DFT results

In experiments on Na (Im-3m), the bulk modulus is 6.3 GPa (bcc). We ran r2SCAN meta-GGA on Na (Im-3m) and found that its bulk modulus is 8 GPa. When PtAc2LiO6 (#14) is calculated with r2SCAN meta-GGA, the formation energy is -2.48 eV/atom. We ran r2SCAN meta-GGA on Zn2Au2AgBa (#164) and found that its field gradient Vzz (Ba) is -9.61 ×10²¹ V/m², its field gradient's asymmetry (Ba) is 0.00, its quadrupole coupling size (Ba) is 54.9 MHz, its highest NQR line (Ba) is 27.4 MHz, its field gradient Vzz (Ag) is 4.29 ×10²¹ V/m² and its field gradient's asymmetry (Ag) is 0.00. We ran r2SCAN meta-GGA on MnTa4Si (#124) and found that its volume is 16.2 Å³/atom. When Ga2Au2Mg3 (#65) is calculated with r2SCAN meta-GGA, the unscreened plasma energy of free electrons is 7.82 eV, the least unscreened plasma energy over polarisations is 7.48 eV, the lowest plasmon is 11.31 eV, the plasmonic quality −ε1/ε2 at 633 nm is 1.4, the sunlight absorbed by an opaque piece is 18 % and the daylight through a 10 nm film is 23 %. When PbBiO5P (#2) is calculated with r2SCAN meta-GGA, the elastic constant (C45) is 16.9 GPa, the elastic constant (C46) is 1.4 GPa and the elastic constant (C56) is 4.7 GPa. When AgPd6Ba2Ge (#12) is calculated with r2SCAN meta-GGA, the interband ε2 (3 eV) is 11 and the interband ε2 (5 eV) is 4.2. When Ni2MnV (#123) is calculated with r2SCAN meta-GGA, the field gradient Vzz (V) is 1.07 ×10²¹ V/m², the field gradient's asymmetry (V) is 0.00, the quadrupole coupling size (V) is 1.34 MHz, the highest NQR line (V) is 0.288 MHz, the field gradient Vzz (Mn) is -0.82 ×10²¹ V/m² and the field gradient's asymmetry (Mn) is 0.00. We ran r2SCAN+rVV10 on K3Pm3US8 (R-3m) and found that its electron effective mass is 12.00 m_e. We ran HSE06 hybrid DFT on ZrCaGe2O7 (#5) and found that its calculated band gap is 6.00 eV. When BaAl2P4O14 (#2) is calculated with r2SCAN meta-GGA, the gap slope with pressure is 74.2 meV/GPa, the calculated gap slope with log volume is -5.00 eV, the calculated least direct gap slope with log volume is -4.84 eV and the hydrostatic bulk modulus is 67.4 GPa. We ran HSE06 hybrid DFT on AlBiSeCl4 (#82) and found that its calculated band gap is 3.42 eV.